DFT results

Crystal & Symmetry & Case & Theory & Electron work function [eV] \\
\hline
(010) monoclinic AuZn$_5$ surface & P2$_1$/m, No. 11 & 8.0 Å thin film & AM05 & 3.49 \\
(10$\bar{1}$0) trigonal Nb$_6$CN$_2$ surface & P$\bar{3}$1m, No. 162 & 9.2 Å thin film & HSE06 & 3.48 \\
(010) orthorhombic ScCoP surface & Pnma, No. 62 & 5.6 Å thin film & PBEsol & 3.96 \\
La5Ga2 & C2/c & (001) surface, 8.7 Å film & vdW-DF-cx & 1.72 \\